* Ga₂TlAg₃Te₆ (space group I4̄, tetragonal): DFT (PBEsol) formation energy -0.17 eV/atom
* Ir₄VSc₃ (space group R3̄m, rhombohedral): TM (remark: doubtful: it includes the strain energy of another functional's geometry) formation energy -0.71 eV/atom
* Sc₄CaSrO₈ (space group Amm2, orthorhombic): DFT (PBEsol) formation energy -3.46 eV/atom
* Co4CuRhAl2 (space group Cmmm): DFT (r2SCAN) (remark: doubtful: it includes the strain energy of another functional's geometry) formation energy -0.17 eV/atom
* Sc₄Sb₂GeP (space group P3̄m1, trigonal): DFT (LDA) (remark: doubtful: it includes the strain energy of another functional's geometry) formation energy -1.04 eV/atom
* Y₂MgCaO₈ (space group Cm, monoclinic): DFT (r2SCAN) formation energy -2.49 eV/atom
* InCdZnNaS₄ (space group P1, triclinic), P1 atomic arrangement with 60% mixed pairs: DFT (r2SCAN) formation energy -0.91 eV/atom
* GaV₃N (space group Cmcm, orthorhombic): DFT (r2SCAN) formation energy -0.77 eV/atom
* Mg₄RbP₃ (space group R3̄m, rhombohedral): hybrid DFT (HSE06) (remark: doubtful: it includes the strain energy of another functional's geometry) formation energy -0.72 eV/atom
* Ru₅Nb₃Ti₂ (space group P4/mmm, tetragonal): hybrid DFT (HSE06) formation energy -0.60 eV/atom
* AuY₈ (space group P6̄2m, hexagonal): hybrid DFT (HSE06) (remark: doubtful: it includes the strain energy of another functional's geometry) formation energy -0.22 eV/atom
* CsNaTeSe (space group P3m1): hybrid DFT (HSE06) formation energy -0.91 eV/atom
* Fe2Co3PtNi2 (space group Pmm2): DFT (LDA) (remark: doubtful: it includes the strain energy of another functional's geometry) formation energy 0.01 eV/atom
* Rb₄ZnCdGeSn (space group Cm, monoclinic): MACE-MPA-0 (machine-learned potential) formation energy -0.12 eV/atom
* Bi₂TeO₆ (space group Cmce, orthorhombic): MACE-MPA-0 (machine-learned potential) formation energy -1.33 eV/atom
* CdTlSbBr₆ (space group P312, trigonal): vdW-DF3-opt2 formation energy -0.97 eV/atom
* MgZnLa2In2 (space group Cmme): PET-OMat-S (machine-learned potential) formation energy -0.35 eV/atom
* SnAuPd₂ (space group P4/mmm, tetragonal): r2SCAN+SOC formation energy -0.32 eV/atom
* Ti₂WTa₃C₆ (space group P3̄m1, trigonal): DFT (LDA) (remark: doubtful: it includes the strain energy of another functional's geometry) formation energy -0.65 eV/atom
* Ag₂LiMg₃ (space group P4/mmm, tetragonal): r2SCAN+D3(BJ) (remark: doubtful: it includes the strain energy of another functional's geometry) formation energy -0.18 eV/atom
* TiPdSi (space group Pnma): MACE-MPA-0 (machine-learned potential) formation energy -0.85 eV/atom
* GeSb₂Se₄ (space group I4̄m2, tetragonal): DFT (PBEsol) formation energy -0.18 eV/atom
* Ga₆PtCa (space group P4/mmm, tetragonal): MS-PBEl formation energy -0.51 eV/atom
* ScBaGeF (space group P4/nmm, tetragonal): PET-MAD-S 1.6 (machine-learned potential) formation energy -2.09 eV/atom